First-principles data

DFT (r2SCAN) run on Ta2Nb3Hg (Cmmm) finished: density of states within about 0.2 eV of the Fermi level = 0.941 states/eV per atom, shear modulus (Hill average) = 55.75 GPa, Young's modulus (Hill average) = 151.4 GPa, Poisson's ratio (Hill average) = 0.358, longitudinal speed of sound in a polycrystal = 4.441 km/s, transverse speed of sound in a polycrystal = 2.090 km/s
DFT (r2SCAN) run on RePd₆Au₂ (#12), +1% biaxial strain in the (010) plane finished: density of states within about 0.2 eV of the Fermi level = 1.109 states/eV per atom, energy relative to the unstrained cell = 1.712 meV/atom, mean in-plane stress, positive in tension = 1.662 GPa
AM05 run on ZrNi₄S₄ (#121) finished: density of states within about 0.2 eV of the Fermi level = 0.837 states/eV per atom
hybrid DFT (HSE06) run on AlMo (#12) finished: density of states within about 0.2 eV of the Fermi level = 0.434 states/eV per atom, shear modulus (Hill average) = 86.38 GPa, Young's modulus (Hill average) = 224.3 GPa, Poisson's ratio (Hill average) = 0.298, longitudinal speed of sound in a polycrystal = 6.663 km/s, transverse speed of sound in a polycrystal = 3.573 km/s
DFT (LDA) run on Hf2ZrS4Te2 (P3m1) finished: density of states within about 0.2 eV of the Fermi level = 0.250 states/eV per atom
mBEEF run on InCu₅Sn₂ (#25) finished: density of states within about 0.2 eV of the Fermi level = 0.283 states/eV per atom
hybrid DFT (HSE06) run on TaCo₂Al₅ (#139), at 6 GPa finished: density of states within about 0.2 eV of the Fermi level = 0.096 states/eV per atom
DFT (PBEsol) run on V₂W₂C₃ (#12) finished: density of states within about 0.2 eV of the Fermi level = 0.513 states/eV per atom
hybrid DFT (HSE06) run on Zr₂HgGa (#123) finished: density of states within about 0.2 eV of the Fermi level = 0.472 states/eV per atom, mean Fermi velocity = 6.373 10⁵ m/s
revTPSS run on Ti₂VSi₂ (#127) finished: density of states within about 0.2 eV of the Fermi level = 0.533 states/eV per atom
BEEF-vdW run on MgBi₂O₆ (#12) (remark: doubtful: the average over energy may be far from the value at the Fermi level itself, and can even change the other way) finished: density of states within about 0.2 eV of the Fermi level = 0.304 states/eV per atom
DFT (PBEsol) run on ThSi2-type yttrium disilicide finished: density of states within about 0.2 eV of the Fermi level = 0.408 states/eV per atom
MS-B86bl run on Ca₂Au₄GaGe₃ (#115), on the lattice of Ba2Au4GaGe3 finished: density of states within about 0.2 eV of the Fermi level = 0.443 states/eV per atom
DFT (r2SCAN) run on Ru₇RhNi₂ (#156) finished: density of states within about 0.2 eV of the Fermi level = 0.944 states/eV per atom
DFT (r2SCAN) run on ordered Tl₂S₂.₅Te₀.₅ (#87) finished: density of states within about 0.2 eV of the Fermi level = 0.439 states/eV per atom
hybrid DFT (HSE06) run on titanium (#191) finished: density of states within about 0.2 eV of the Fermi level = 0.469 states/eV per atom, mean Fermi velocity = 2.275 10⁵ m/s